Calculated properties

When the ligand redistribution WF6(g) + SiH2Cl2(g) → WClF5(g) + SiH2ClF(g) is calculated with PBE0-D3(BJ)//ωB97X-D3(BJ) (remark: not checked against measurements), the enthalpy change of the reaction at 298 K is -4.7 kJ/mol.

We ran CCSD(T)//ωB97X-D3(BJ) on MoO2F2 + HCOOH → MoO2(HCOO)F + HF (gas-phase protonolysis) (remark: the same calculation in ωB97M-V missed its lab check on transition metals' reaction enthalpies) and found that its enthalpy change of the reaction at 298 K is -0.6 kJ/mol.

When the gas-phase reaction AsH2(OtBu) → AsH2(OH) + Me2C=CH2 is calculated with CCSD(T)//PBE0-D3(BJ) (remark: not checked against measurements), the reaction enthalpy ΔHr at T = 298 K is 63.4 kJ/mol.

When the gas-phase reaction CH3CH(CH3)NCCH2 → CH3CHCH2 + CH2CNH is calculated with rev-vdW-DF2//PBE0-D3(BJ) (remark: not checked against measurements), the reaction enthalpy ΔrH at T = 298 K is 82.8 kJ/mol.

When the gas-phase reaction SiCl3N(C(CH3)(NCH(CH3)2))(CH(CH3)2) → SiCl3N(C(CH3)(NCH(CH3)2))(CHCH3) + CH3 is calculated with ωB97M(2)//PBE0-D3(BJ) (remark: not checked against measurements), the reaction enthalpy ΔrH at T = 298 K is 331.7 kJ/mol.

We ran r²SCAN-D4//ωB97X-D3(BJ) on gas-phase N2H4 activation by Co(CO)3 through oxidative addition to yield Co(NH2)2(CO)3 (remark: the same calculation in ωB97M-V missed its lab check on transition metals' reaction enthalpies) and found that its enthalpy change of the reaction at 298 K is -91.6 kJ/mol.

We ran PBE0-D3(BJ) on the gas-phase reaction Al(N(CH3)2)2(hfac) → Al(N(CH3)2)2 + hfac (hfac: hexafluoroacetylacetonate) (remark: not checked against measurements) and found that its reaction enthalpy ΔrH at T = 298 K is 554.8 kJ/mol and its ΔrS(298 K, 1 bar) is 224 J/(mol K).

When the gas-phase reaction Al(CH3)3 + Si(NH2)4 → Al(CH3)2(NH2) + Si(CH3)(NH2)3 (second reactant: a molecular model of an amino group; surface modeled: silicon nitride) is calculated with ωB97M-V//ωB97X-D3(BJ) (remark: not checked against measurements), the enthalpy change of the reaction at 298 K is -29.6 kJ/mol, the reaction free energy ΔG at 100 °C and 1 bar is -35.6 kJ/mol, the reaction free energy ΔG at 200 °C and 1 bar is -37.6 kJ/mol, the reaction free energy ΔG at 300 °C and 1 bar is -39.7 kJ/mol and the reaction free energy ΔG at 400 °C and 1 bar is -41.9 kJ/mol.